Calculated properties

With r2SCAN+rVV10, we obtain for polar o-ZrO2 with 6.25% of the cations replaced by Ti ((001)-oriented film at -2% epitaxial strain, biaxial, one Zr30Ti2O64 special quasirandom structure, uniform switching in which polar layers become spacers and vice versa) (remark: this method missed its lab check; real films switch at far lower fields) an E_c,int from the path's maximum slope, forward direction of 11.7 MV/cm and an intrinsic coercive field from max. dE/dP along the path, backward switching of 11.7 MV/cm. With r²SCAN, we obtain for polar orthorhombic (Pca21) Hf0.5Zr0.5O2 with Lu on 12.5% of the cation sites and Nb on 12.5% of the cation sites (zero stress, single Hf12Zr12Lu4Nb4O64 SQS, homogeneous polarization switching via the tetragonal phase) (remark: the same calculation in r2SCAN+rVV10 missed its lab check; real films switch at far lower fields) an E_c,int from the path's maximum slope, forward direction of 9.6 MV/cm and an intrinsic coercive field from max. dE/dP along the path, backward switching of 10.8 MV/cm.